{"formula": "bare Co(0001)", "case": "surface Co atom (bonded to H and 9 Co; level with the adsorbate-free surface's top heavy atom; one of 3 alike) beside reacted AlHMe2 (split into CH3Al (on Co), H (on Co) and CH3 (on Co)), coverage 1.19 per nm²", "xc": "PBEsol ΔSCF on r2SCAN+rVV10 geometries", "remark": "its lab check passed, but had no case like this; its calibration, in a metal, may not carry over; other products may be lower; about the mean of a spin-split line", "EB(Co 2p3/2) (EF = 0, calibrated to one experimental line) [eV]": 778.20}